Computed values

Calculations on the gas-phase dissociative electron attachment e⁻ + Fe(dmbd) → Fe⁻ + dmbd (dmbd: 2,3-dimethylbutadiene) with r2SCAN-D4//ωB97X-D3(BJ) (remark: not checked against measurements) yield a thermodynamic threshold energy at 0 K of 1.08 eV.